Computed values

We ran PBEsol on WS2: monolayer WS2 with 3 W removed, structure 896df9 and found that its energy relative to the initial configuration is -0.13 eV. We ran DFT (r2SCAN) on HfO2: monoclinic HfO2 with 2 Al and 2 H added, and 2 Hf and 1 O removed, in charge state +2, structure 2c1fae and found that its energy relative to the initial configuration is 0.05 eV. When Si: the Si(001) surface with 2 Br and 1 H added, and 2 Si removed, structure 5c6a05 is calculated with DFT (r2SCAN), the energy relative to the initial configuration is 0.11 eV. When MgO: MgO with 3 N added, in charge state +1, structure ef9cbe is calculated with PBEsol, the energy relative to the initial configuration is -4.95 eV. We ran PBEsol on SiO2: α-quartz with 1 B added, and 1 O and 1 Si removed, in charge state −1, structure 8625d2 and found that its energy relative to the initial configuration is -0.83 eV. When ZrO2: monoclinic ZrO2 with 1 C and 2 Y added, and 2 Zr removed, structure 95ed57 is calculated with PBEsol, the energy relative to the initial configuration is -0.66 eV. We ran PBEsol on GaN: GaN with 3 Be and 2 H added, and 3 Ga removed, in charge state −1, structure f7695b and found that its energy relative to the initial configuration is -1.43 eV. When In2O3: In2O3 with 4 F added and 1 O removed, in charge state −1, structure 45e4b4 is calculated with PBEsol, the energy relative to the initial configuration is -0.11 eV. We ran PBEsol on MoS2: monolayer MoS2 with 3 Mo removed, structure 6df25c and found that its energy relative to the initial configuration is -0.10 eV. We ran DFT (r2SCAN) on Ge: the Ge(001) surface with 3 O and 2 H added, structure a63769 and found that its energy relative to the initial configuration is -2.87 eV. When InP: InP with 1 Be, 1 Mg and 2 H added, and 2 In removed, structure 5a214f is calculated with DFT (r2SCAN), the energy relative to the initial configuration is -0.74 eV. We ran PBEsol on TiN: the TiN(001) surface with 2 O and 1 H added, and 1 N removed, structure 85b89c and found that its energy relative to the initial configuration is 0.43 eV. When WSe2: monolayer WSe2 with 2 Nb added, and 1 Se and 2 W removed, structure 6375b6 is calculated with DFT (r2SCAN), the energy relative to the initial configuration is -3.41 eV. We ran DFT (r2SCAN) on Cu: the Cu(100) surface with 2 Cu and 1 Si added, structure 41e3da and found that its energy relative to the initial configuration is -0.71 eV. We ran PBEsol on SiC: 4H-SiC with 1 O added, and 2 C and 1 Si removed, in charge state +2, structure ddb581 and found that its energy relative to the initial configuration is -2.82 eV. When AlN: AlN with 1 C, 2 Sc and 1 H added, and 2 Al and 1 N removed, in charge state +1, structure 220cf9 is calculated with DFT (r2SCAN), the energy relative to the initial configuration is -0.97 eV.